Computed values

Task: estimate the PBEsol on HSE06 geometries result for the complex formed by S incorporated on the N sublattice and Ge incorporated on the Al sublattice (SN–GeAl) in 2H-AlN (charge -1, spin 1/2, about Cs symmetry, nucleus: Al with 4 N at 1.89 to 1.92 Å and 1 Ge at 2.58 Å, 2.58 Å from the atom with the most spin, mean of 2 alike).
Answer: quadrupole coupling eQVzz/h of ²⁷Al 1.79 MHz and net spin on the atom (in its Voronoi cell) 0.058 electrons

Q: What does HSE give for the complex formed by Zn incorporated on the Al sublattice and Cl incorporated on the O sublattice (ZnAl–ClO) in α-Al2O3 (charge +1, spin 1/2, about C1 symmetry, nucleus: Al with 6 O at 1.82 to 2.01 Å, 1.87 Å from the atom with the most spin)?
A: The quadrupole coupling eQVzz/h of ²⁷Al is -2.99 MHz, the field-gradient asymmetry η is 0.72, the net spin on the atom (in its Voronoi cell) is -0.009 electrons, the net s spin on the atom (in its PAW sphere) is -0.003 electrons, the net p spin on the atom (in its PAW sphere) is -0.005 electrons and the net d spin on the atom (in its PAW sphere) is -0.001 electrons.